Computed values

1. amorphous InGaZnO4, Zn atom (bonded to 4 O at 1.91 to 2.06 Å), defect-free, quenched sample 1: r²SCAN (remark: such values missed their lab check; a learned potential made the glass) ⁶⁷Zn NQCC (C_Q) 23.1 MHz, asymmetry parameter η of the electric field gradient tensor 0.57